DFT results

crystal	symmetry	system	functional	remark	result	expt.
AgCa$_{2}$GaRh	Imm2	-	DFT-r2SCAN	-	density of states within about 0.2 eV of the Fermi energy 0.449 states/eV per atom	-
CGa$_{2}$Mn$_{2}$Y	P4/mmm	uniaxial strain ε = -2% along [100]	DFT (LDA)	-	density of states within about 0.2 eV of the Fermi energy 0.658 states/eV per atom; degree of spin polarisation around E$_{F}$ -20.96 %; highest spin magnetic moment among all atomic sites 1.112 μ_B	-
HgSe$_{4}$SiTl$_{2}$	I-42m	under biaxial strain of -1.5% in the (100) plane	DFT-HSE06	-	calculated band gap E$_{g}$ 1.39 eV	-
Cu$_{3}$Pt$_{2}$	C2/m	-	DFT-PBEsol	-	polycrystalline longitudinal sound velocity 4.412 km s⁻¹; polycrystalline transverse sound velocity 1.961 km s⁻¹; Debye temperature (elastic) 280.4 K	-
PdAl	Pmmn	on the lattice of NiAl	v2-sregTM	-	density of states within about 0.2 eV of the Fermi energy 0.371 states/eV per atom; average band velocity magnitude at E$_{F}$ 7.525 10⁵ m/s	-
rutile iridium oxide	-	-	DFT-HSE06	-	density of states within about 0.2 eV of the Fermi energy 0.384 states/eV per atom	-
ClHSSr	P6$_{3}$mc	-	DFT-r2SCAN	doubtful: it relaxed to a cell whose proportions differ from the given one's by over 8%	minimum optical phonon frequency ω$_{min}$ at the Γ point (imaginary modes negative) 21.47 1/cm	-
chalcopyrite silver gallium selenide	-	pressure: 1.5 GPa	DFT-HSE06	-	calculated band gap E$_{g}$ 1.46 eV	AgGaSe2 (chalcopyrite, I-42d) at ambient pressure: band gap 1.8 eV (298 K)
I$_{2}$OSr$_{2}$	Ibam	under biaxial strain of +1% in the (100) plane	SCAN+rVV10	-	E$_{strained}$ − E$_{unstrained}$ 0.837 meV atom⁻¹; average in-plane normal stress (+ tensile, − compressive) 0.440 GPa	-
Cu2InMnSe4	No. 121	-	HSE12	-	average volume per atom 23.8 Å^3/atom	-
CuPd$_{2}$	I4/mmm	at the lattice parameters of Au$_{2}$Cu	DFT-PBEsol	without LO-TO splitting	top zone-centre optical mode 173 1/cm	-
Ga$_{2}$NSc$_{6}$	Fm-3m	-	DFT-r2SCAN	-	polycrystalline Poisson's ratio ν (Hill average) 0.234; polycrystalline longitudinal sound velocity 6.164 km s⁻¹; polycrystalline transverse sound velocity 3.633 km s⁻¹; Debye temperature (elastic) 450.2 K	-